DFT results

Compound; Space group; Functional; Remark; Heat of formation [eV per atom]; experiment
K5AgS3; P-62m; PET-MAD-S 1.6 (machine-learned potential); -; -1.0; -
Hf2O8SiSn; Immm, No. 71; DFT (r2SCAN); -; -3.0; -
CdZnW2O8; P2; DFT-LDA; doubtful: it includes the strain energy of another functional's geometry; -2.2; -
anatase-type SnO2; I41/amd; DFT (PBE); -; -1.6; SnO2 (rutile, P42/mnm): formation enthalpy -138.8 kcal/mol
Ba2HgMgO4; P4/mmm, No. 123; optB88-vdW; doubtful: it includes the strain energy of another functional's geometry; -2.5; -
O12Rb2VW3; Cm, No. 8; PBE+U; -; -2.3; -
InSc2N3; I4/mmm; DFT (PBE); -; -1.1; -
CdHg2S3; Imm2, No. 44; DFT (PBE); doubtful: it includes the strain energy of another functional's geometry; -0.3; -
CsTlSn2Cl6; P4/mmm; DFT (PBE); doubtful: it includes the strain energy of another functional's geometry; -1.3; -
Ba2Cl2CsP; P-6m2, No. 187; DFT (PBE); -; -1.7; -
Sr2VP2O9; Cc; PBE+U; -; -3.1; -
Cu3Mn; Cmmm, No. 65; DFT (PBEsol); not the ground state; 0.2; -
CuSe; P4/nmm, No. 129; PET-OMat-S (machine-learned potential); doubtful: it includes the strain energy of another functional's geometry; -0.1; CuSe (α, P63/mmc): formation enthalpy -39.5 kJ/mol (298.15 K, direct synthesis calorimetry)
InLiO6Pb2; Pmm2, No. 25; DFT (r2SCAN); doubtful: it includes the strain energy of another functional's geometry; -1.2; -
AsBiGaIn; Pmm2, No. 25; PET-OMat-S (machine-learned potential); -; -0.1; -
Al2AsSb; C222, No. 21; DFT (PBEsol); -; -0.3; -